orthorhombic MgInBr3 (magnesium indium bromide) (space group #62), Se at the Br position (Se_Br); r2SCAN+rVV10; room-temperature width of the acceptor's emission band 0.51 eV; defect's Huang-Rhys factor 50.0